Computed values

As on O's site in α-Ga2O3 (R-3c) (charge -1, no free-carrier scattering, 1e20 defects/cm³, averaged over directions) was studied in PBEsol (partly with r2SCAN force constants) + T-matrix and Boltzmann transport (remark: the same calculation in r2SCAN missed its lab check on dopants that give free carriers; the defect's scattering is probably a little low), where its lattice thermal conductivity at 300 K (free paths limited by boundaries to 20 nm) equals 4.67 W/(m K), its lattice thermal conductivity at 300 K (free paths limited by boundaries to 100 nm) equals 6.42 W/(m K) and its lattice thermal conductivity at 300 K (free paths limited by boundaries to 1000 nm) equals 8.82 W/(m K).
gaseous NbCl3 (name: niobium trichloride) was studied in ωB97M-V//ωB97X-D3(BJ), where its change in the cation's energy on relaxing from the neutral's geometry equals -0.26 eV and its change in the anion's energy on relaxing from the neutral's geometry equals -0.34 eV.
I atom transfer from adsorbed SiHI3 to the Si-terminated TaSi2(10-12) surface, leaving SiHI2* was studied in rev-vdW-DF2 (remark: not checked against measurements; the surface itself rearranges), where its reaction energy (each species adsorbed separately) equals -1.55 eV.
Within DFT-r2SCAN, o-HfO2 (Pca2₁, polar) ((101) layer strained biaxially by +2%, no domain walls, long axis as 1 and polarization direction as 3, fluorite taken as the nonpolar reference) (remark: not checked against measurements) is found to have an elastic constant C44 of 88 GPa, an elastic constant C55 of 70 GPa and an elastic constant C66 of 117 GPa.
Within ωB97M-V/SMD//B3LYP-D4 with no outer waters, the aqueous equilibrium [Ni(C3H4N2)(H2O)5]²⁺ + C3H4N2 ⇌ [Ni(C3H4N2)2(H2O)4]²⁺ + H2O (ligand, in any protonation state: imidazole) (remark: this method missed its lab check; the method's mean absolute error on like measurements is 8.1 log units) is found to have a log10 of the binding constant at 25 °C of 3.2 and a standard Gibbs energy of reaction at 25 °C of -18.4 kJ/mol.
Within DFT-HSE06, Fe_Si in diamond cubic Si (Fd-3m, cubic) (remark: less sure for a partly filled d or f shell; this method missed its lab check) is found to have a transition level above valence band (0/-1) of 0.74 eV and a transition level below conduction band (0/-1) of 0.40 eV.
Within r2SCAN + T-matrix and Boltzmann transport, substitutional vanadium in cubic diamond (C) (zero net charge, N↑ − N↓ = 1) (remark: this method missed its lab check; leaves out scattering by the defect's spin or reorientation; rough, as its electronic state depends on the k-points) is found to have a lattice thermal conductivity at 300 K (1e17 defects/cm³) of 2310 W/(m K), a lattice thermal conductivity at 300 K (1e18 defects/cm³) of 2140 W/(m K), a lattice thermal conductivity at 300 K (1e19 defects/cm³) of 1420 W/(m K) and a lattice thermal conductivity at 300 K (1e20 defects/cm³) of 489 W/(m K).
Within PBEsol on rescaled r2SCAN geometries, a free-standing 0.63 nm thick (110) film of RhAl (Pm-3m) (3 atomic layers, with 8 F atoms/nm² adsorbed in an ordered layer on the top face) (remark: not checked against measurements) is found to have an adsorption energy per F atom (against ½ F2, negative if bound, without zero-point energy) of -3.46 eV.
H_i close to the Si(001)–Si3N4 boundary (0.3 Å into the Si from interface 2, bonded to 1 N at charge +1, bonded to 1 N at charge -1) was studied in HISS (remark: one site in one model; shallow levels aren't counted; the H stays a proton, with its electrons on the stack's own atoms), where its stable charge with the Fermi level at the VBM of Si equals 1 e and its stable charge with the Fermi level at the CBM of Si equals 0.00 e.
a (111) superlattice of perovskite SrTiO3 and CaZrO3 (3 and 1 cation planes in turn, stress-free, space group R3, pseudocubic axes a ≤ b ≤ c) was studied in DFT-PBEsol (remark: the same calculation in PBEsol on the r2SCAN+rVV10 structure missed its lab check), where its optical permittivity along a equals 5.58, its optical permittivity along b equals 5.58 and its optical permittivity along c equals 5.60.
Mg3FeAl9Si5 (P-62m, hexagonal) (after r2SCAN structural relaxation) was studied in PBEsol + Boltzmann transport with a constant relaxation time (remark: the same calculation in r2SCAN missed its lab check on Hall coefficients for a constant mean free path), where its ordinary weak-field Hall coefficient at 295 K (negative if electron-like) (field along a) equals 9.47 ×10⁻¹⁰ m³/C, its ordinary weak-field Hall coefficient at 295 K (negative if electron-like) (field along c) equals -6.96 ×10⁻¹⁰ m³/C and its ordinary weak-field Hall coefficient at 295 K (negative if electron-like) (averaged over directions) equals 4.00 ×10⁻¹⁰ m³/C.
Within DFT-r2SCAN, an O vacancy near the interface of HfO2/SiO2 on Si(001) (2.6 Å into the amorphous SiO2 from interface 3, the second interface of SiO2 with HfO2, at a site bonded to 1 Hf + 1 Si) (remark: one site in one model; a metastable level in HSE06; the same calculation in HSE06 missed its lab check) is found to have a transition level above valence band of Si (+1/0) of 0.17 eV.
Within transition-state theory with Eckart tunneling on ωB97M-V//ωB97X-D3(BJ), the insertion reaction VOCl3 + SiH2 → VO(SiH2Cl)Cl2 in the gas phase (remark: this method missed its lab check on rates; overstated, as the saddle lies below the reactants; may be far slower at low pressure) is found to have a log10 of the rate constant in cm³ molecule⁻¹ s⁻¹ (100 °C, high-pressure limit) of -10.4, a log10 of the rate constant in cm³ molecule⁻¹ s⁻¹ (200 °C, high-pressure limit) of -11.0, a log10 of the rate constant in cm³ molecule⁻¹ s⁻¹ (300 °C, high-pressure limit) of -11.3 and a log10 of the rate constant in cm³ molecule⁻¹ s⁻¹ (400 °C, high-pressure limit) of -11.6.
EtNH2 adsorbed on bare Rh(111) (undissociated, 1.01 molecules/nm²) was studied in vdW-DF2, where its shortest bond from adsorbate N to surface Rh equals 2.24 Å.
the gas-phase electron-impact dissociative ionization OsOCl + e⁻ → Cl⁺ + OsO + 2e⁻ was studied in PBE0-D3(BJ)//ωB97X-D3(BJ) (remark: not checked against measurements; a ground state's spin is unsure; lacks the spin-orbit correction), where its thermochemical threshold energy at 0 K equals 17.44 eV.
a single gas-phase pair of neutral Mn and Sr atoms (b = 0 trajectory on the lowest electronic state found, as a function of relative translational energy) was studied in scalar-relativistic LDA (remark: not checked against measurements), where its distance of closest approach (at 1000 eV) equals 0.577 Å and its distance of closest approach (at 3000 eV) equals 0.3989 Å.
Within HSE06-D3//r2SCAN+rVV10, Sn(NMe2)4 adsorbed on 4H-SiC(0001), with one OH on each top Si atom (undissociated, 1.02 molecules/nm²) (remark: not checked against measurements; an idealized termination) is found to have an adsorption energy (negative if bound) of -0.87 eV.
Within ωB97M-V without VV10//ωB97X-D3(BJ), gaseous CClI2 (name: chlorodiiodomethyl radical) (remark: not checked against measurements) is found to have a mean static electronic polarizability of 14.4 Å³.
the gas-phase dissociative electron attachment e⁻ + Si(allyl)Cl3 → SiCl3⁻ + allyl was studied in B2GP-PLYP-D3(BJ)//ωB97X-D3(BJ) (remark: not checked against measurements), where its thermochemical threshold energy at 0 K equals 0.44 eV.
a single aluminum atom on the (111) face of platinum was studied in DFT-PBEsol (remark: the same calculation in r2SCAN+rVV10 missed its lab check on barriers), where its hopping diffusion barrier in the easiest direction equals 0.243 eV.
Within ωB97X-D3(BJ), gaseous InMe3(OH2)⁻ (doublet, in loosely held pieces, anion of: aquatrimethylindium) is found to have a Hirshfeld charge on the In atom of 0.17 e and a Hirshfeld spin population on the In atom of 0.63.
Within transition-state theory on HSE06-D3(BJ)//r2SCAN+rVV10, Mo(CO)6 adsorbed on a full inhibitor layer of butyltrihydroxysilane (bound by Si(nBu)(OH)3 + NH2* → SiC4H11O3* + NH3; 3.4 per nm²), less one molecule per cell, on a-Si3N4 with 4.3 NH2/nm² and 4.3 NH/nm² (1.16 nm² surface unit cell) (remark: not checked against measurements; one patch of a glass that a learned potential made; the reference layer relaxed to a lower form; the slab has a lower form; with estimated vibrations) is found to have a Arrhenius activation energy of molecular desorption (250 °C) of 0.75 eV, a log10 of the rate constant of molecular desorption in s⁻¹ (150 °C) of 7.4, a log10 of the rate constant of molecular desorption in s⁻¹ (250 °C) of 9.2 and a log10 of the rate constant of molecular desorption in s⁻¹ (350 °C) of 10.3.
perovskite-phase CaTiO3 with 1 titanium substituted for calcium and 1 calcium vacancy for every 8 formula units (lowest arrangement found, stress-free, space group Pmm2, pseudocubic axes a ≤ b ≤ c) was studied in r2SCAN+rVV10 (remark: not checked against measurements), where its lattice constant a equals 3.741 Å, its lattice constant b equals 3.771 Å, its lattice constant c equals 3.869 Å, its volume per formula unit equals 54.58 Å³ and its mean bond angle at the anions that join octahedra equals 149.7 degrees.
The added Hf atom (originally bonded to 6 F) carrying 1 Cl (the surface has 1 F fewer) on HfF4(100) with one added HfF4 unit (1.52 nm² cell) was studied in r2SCAN+rVV10, where its Bader charge of the Hf atom equals 2.81 e, its outward displacement of the Hf atom equals 0.00 Å, its length of the Hf atom's shortest bond to the surface equals 2.07 Å and its number of the Hf atom's remaining bonds to the surface equals 4.